DFT results

Compound & Symmetry & Case & Method & Remark & Highest zone-center phonon frequency [cm-1] \\
\hline
Cd$_{2}$HgO$_{3}$ & Imm2, No. 44 & - & GAM & without LO-TO splitting & 414 \\
HgSnSeTe & R3m, No. 160 & - & rVV10 & without LO-TO splitting & 116 \\
ScIn$_{3}$C$_{3}$ & P6$_{3}$/mmc, No. 194 & - & DFT (PBEsol) & without LO-TO splitting & 641 \\
Mn$_{3}$Cu$_{2}$IrSi$_{6}$ & C2/m, No. 12 & - & DFT (PBEsol) & without LO-TO splitting & 364 \\
LaMnTiSn2 & I-4m2 & - & r2SCAN meta-GGA & doubtful; without LO-TO splitting & 240 \\
WS$_{2}$ & - & 2D form, -0.5% in-plane biaxial strain & GFN1-xTB (tight binding) & without LO-TO splitting & 453 \\
K$_{2}$I$_{3}$BrF$_{2}$ & I4mm, No. 107 & - & DFT (PBEsol) & without LO-TO splitting & 294 \\
Ca$_{2}$NiO$_{3}$Br & P4/nmm, No. 129 & - & rVV10 & without LO-TO splitting & 589 \\
gamma-Cu$_{9}$In$_{4}$ & - & external pressure of 10 GPa & r2SCAN meta-GGA & without LO-TO splitting & 265 \\
Cd5SnS5Se & Pm & - & PET-OMat-S (machine-learned potential) & without LO-TO splitting & 239 \\
Sb$_{2}$S$_{2}$Se & R$\bar{3}$m, No. 166 & - & rev-vdW-DF2 & without LO-TO splitting & 270 \\
NiCd$_{8}$ & I4/mmm, No. 139 & - & MACE-MPA-0 (machine-learned potential) & without LO-TO splitting & 130 \\